First-principles data

crystal & case & method & Wiberg bond order from W to the ligand's carboxyl O & lowest Wiberg bond order from W to oxo & highest Wiberg bond order from W to oxo & lowest Wiberg bond order from W to hydroxide & highest Wiberg bond order from W to hydroxide & Wiberg bond order from W to water \\
\hline
aqueous [WO2(C2H3O2)(OH)2(H2O)]⁻ & distorted octahedral, singlet, ligand bound by 1 carboxyl O; ligand, in any protonation state: acetate & ωB97M-V/SMD//B3LYP-D4 with no outer waters & 0.30 & 1.61 & 1.62 & 0.72 & 0.73 & 0.21 \\